Computed values

crystal & space group & system & theory & result \\
\hline
HfS2Te2Zr & C2/m & two-dimensional structure, 1 layer & optB88-vdW & electron work function 5.1 eV \\
BaBi2F12 & P-1 & O(F) defect (site 4 of 6), 1 in 24 & r2SCAN+D3(BJ)-ATM & computed E_gap (HOMO-LUMO) 2.065 eV \\
CaNiCN & P4/nmm & - & DFT (PBEsol) & elastic modulus C33 320.8 GPa; elastic modulus C44 73.88 GPa; Hill-averaged Poisson ratio 0.278; longitudinal wave velocity of the polycrystalline aggregate 7.465 km/s; shear sound speed (polycrystalline) 4.142 km/s; θD from elastic constants 621.8 K \\
Al3Ba5Ga2Sn & P-6m2 & neutral V(Sn) defect, 44-atom cell & r2SCAN meta-GGA & mean radial shift ⟨Δr⟩ of the defect's first neighbours (negative if inward) -0.061 Å; largest host-atom relaxation distance 0.211 Å \\